Calculated properties

wurtzite aluminum nitride (P63mc, hexagonal), Hf_Al-Mg_Al pair, charge 0; DFT (r2SCAN) (remark: such values missed their lab check); initial-state N 1s core-level binding energy shift relative to the pristine crystal for an atom 1.3 Å from the defect center -0.13 eV; initial-state N 1s core-level binding energy shift relative to the pristine crystal for an atom 2.0 Å from the defect center -0.20 eV; initial-state N 1s BE shift vs. the perfect crystal (avg. of 2 atoms, 2.6 Å from defect center) 0.27 eV; initial-state N 1s BE shift vs. the perfect crystal (avg. of 2 atoms, 3.1 Å from defect center) -0.79 eV; initial-state N 1s core-level binding energy shift relative to the pristine crystal for an atom 3.4 Å from the defect center 0.47 eV; initial-state N 1s core-level binding energy shift relative to the pristine crystal for an atom 4.3 Å from the defect center 0.07 eV